Task: estimate the PBE result for V_Zr (q = 0) in hexagonal Be₅Zr [P6/mmm, #191] (Zr-rich environment, 54 atoms per supercell) (remark: doubtful).
Answer: defect formation energy 4.1 eV

Q: What does PBE give for V_O (q = 0) (site 1 of 8) in monoclinic HfZrTi₂O₈ [Pm, #6] (supercell size: 24 atoms, reference: pure elements) (remark: doubtful: it includes the strain energy of another functional's geometry)?
A: The defect formation energy is 4.7 eV.

Task: estimate the PBE+D3(BJ) result for Cuᵢ (q = 0) in orthorhombic In₃Al₂P₅ [Imm2, #44] (supercell size: 30 atoms, reference: pure elements) (remark: doubtful: it includes the strain energy of another functional's geometry).
Answer: defect formation energy 2.0 eV

Q: What does BLYP give for Fᵢ (q = 0) in rhombohedral CrF₃ [R3̄c, #167] (Cr-rich environment, 32 atoms per supercell) (remark: doubtful: it includes the strain energy of another functional's geometry)?
A: The defect formation energy is 4.3 eV.

Task: estimate the PW91 result for V_Si (q = 0) (site 4 of 5) in monoclinic GeSi₅N₈ [Pm, #6] (supercell size: 28 atoms, reference: pure elements) (remark: doubtful: it includes the strain energy of another functional's geometry).
Answer: defect formation energy 10.8 eV

Q: What does LDA give for Nb_Ta (q = 0) in hexagonal TaNbC₂ [P6̄m2, #187] (supercell size: 32 atoms, reference: pure elements)?
A: The defect formation energy is 0.0 eV.

Q: What does PET-OMAD-S (machine-learned potential) give for V_Ta (q = 0) in hexagonal TaNbTe₄ [P6̄m2, #187] (supercell size: 24 atoms, reference: pure elements) (remark: doubtful: it includes the strain energy of another functional's geometry)?
A: The defect formation energy is 2.5 eV.

Task: estimate the PBEsol result for V_P (q = 0) in tetragonal Al₂PSb [P4̄m2, #115] (supercell size: 32 atoms, reference: pure elements).
Answer: defect formation energy 3.5 eV

Task: estimate the PBEsol result for V_O (q = 0) (site 5 of 10) in monoclinic Mg₂AlInP₂O₁₀ [P2₁, #4] (supercell size: 32 atoms, reference: pure elements).
Answer: defect formation energy 5.0 eV

Q: What does r2SCAN give for a neutral Ge vacancy (next to 4 Ge) in GeSi2 [P3m1] (36-atom cell, Ge-rich) (remark: doubtful: it includes the strain energy of another functional's geometry)?
A: The defect formation energy is 2.5 eV.

Q: What does PBEsol give for a neutral Zn vacancy in CaZnF4 [C2/c] (24-atom cell, from the pure elements)?
A: The defect formation energy is 8.3 eV.

Q: What does PBE give for Alᵢ (q = 0) in w-AlN (36-atom supercell at -1.5% equibiaxial strain parallel to (0001), N-rich growth conditions)?
A: The defect formation energy is 12.7 eV.

Q: What does LDA give for a neutral S interstitial in 1T-TiS2 [P-3m1] (under +1.5% of biaxial strain in the (0001) plane, 27-atom cell, Ti-rich) (remark: doubtful: it includes the strain energy of another functional's geometry)?
A: The defect formation energy is 3.7 eV.

Q: What does r2SCAN give for V_N (q = 0) in trigonal TaN [P3̄m1, #164] (N-rich environment, 36 atoms per supercell)?
A: The defect formation energy is 3.9 eV.

Task: estimate the TPSS result for Hg_Se (q = 0) in rhombohedral CdHgSSe [R3m, #160] (28-atom supercell, -3% in-plane biaxial strain, (0001)-oriented in the ordered crystal's frame, pure-element reservoirs) (remark: doubtful: it includes the strain energy of another functional's geometry).
Answer: defect formation energy 2.3 eV

Q: What does LDA give for V_S (q = 0) in rhombohedral HgZnSSe [R3m, #160] (supercell size: 28 atoms, reference: pure elements) (remark: doubtful: it includes the strain energy of another functional's geometry)?
A: The defect formation energy is 2.4 eV.

Task: estimate the rSCAN result for a neutral N vacancy (site 3 of 3) in Hf3Zr2N5 [Immm] (30-atom cell, from the pure elements) (remark: doubtful: it includes the strain energy of another functional's geometry).
Answer: defect formation energy 3.5 eV

Q: What does LDA give for V_Mo (q = 0) (next to 6 Se) in trigonal Mo₂SSe₃ [P3m1, #156] (supercell size: 24 atoms, reference: pure elements) (remark: doubtful: it includes the strain energy of another functional's geometry)?
A: The defect formation energy is 5.3 eV.

Q: What does SevenNet-l3i5 (machine-learned potential) give for V_O (q = 0) (3-fold site) in monoclinic InCu₇O₄ [C2/m, #12] (supercell size: 24 atoms, reference: pure elements) (remark: doubtful: it relaxed to a cell whose proportions differ from the given one's by over 8%)?
A: The defect formation energy is 2.2 eV.

Task: estimate the PBEsol result for Mo_Ta (q = 0) in rhombohedral TaWMoN₃ [R3, #146] (supercell size: 24 atoms, reference: pure elements).
Answer: defect formation energy 1.6 eV

Task: estimate the LDA result for S_W (q = 0) in trigonal WMoSTe₃ [P3m1, #156] (supercell size: 24 atoms, reference: pure elements) (remark: doubtful: it includes the strain energy of another functional's geometry).
Answer: defect formation energy 3.4 eV

Task: estimate the r2SCAN+rVV10 result for a neutral Hf interstitial in 1T-HfS2 [P-3m1] (27-atom cell, Hf-rich) (remark: doubtful: it includes the strain energy of another functional's geometry).
Answer: defect formation energy -1.1 eV

Q: What does r2SCAN give for V_As (q = 0) in chalcopyrite MgSiAs₂ (supercell size: 32 atoms, reference: pure elements)?
A: The defect formation energy is 3.1 eV.

Q: What does PBE give for V_Se (q = 0) in trigonal Cd₂SeTe [P3m1, #156] (supercell size: 36 atoms, reference: pure elements)?
A: The defect formation energy is 2.5 eV.